Calculations on CoNiIn<sub>2</sub>(110) [P4/mmm] (6.6 Å thick) with PBEsol yield a magnetization M of 0.14 μB per atom.
Calculations on potassium hexachloromolybdate(IV) [Fm-3m] with PBEsol yield a magnetization M of 0.22 μB per atom.
With LDA, we obtain for CaMnSi(100) [P4/nmm] (7.9 Å thick) a magnetization M of 0.73 μB per atom.
Calculations on a thin film exposing the (11-20) face of tantalum nitride (approx. thickness 10 Å, V instead of the outermost Ta) with PBE yield a magnetization M of 0.23 μB per atom.